First-principles data

Q: What does DD-PBE0 give for O interstitial in amorphous In-Zn-O (In:Zn = 5:1) (at a site where it rests at charge 0 as a peroxide ion, with O bonded to In at 2.13 Å, In at 2.21 Å, and O bonded to In at 2.14 Å, In at 2.33 Å, In at 2.63 Å, Fermi level at the conduction band minimum, against ½O2) (remark: a learned potential made the glass; not checked against measurements, and a related check on crystals missed; a single hole may be bound too weakly; one site in one model)?
A: The formation energy (charge -1) is 0.78 eV.

Q: What does scalar-relativistic LDA give for a single gas-phase pair of neutral Rb and Bi atoms (lowest electronic state found, relative to the separate atoms) (remark: not checked against measurements; lacks spin-orbit coupling, which matters here)?
A: The interaction energy (1.8 Å apart) is 13.55 eV, the interaction energy (2 Å apart) is 6.180 eV, the interaction energy (2.2 Å apart) is 2.622 eV, the interaction energy (2.4 Å apart) is 0.962 eV, the interaction energy (2.6 Å apart) is -0.087 eV and the interaction energy (2.8 Å apart) is -0.715 eV.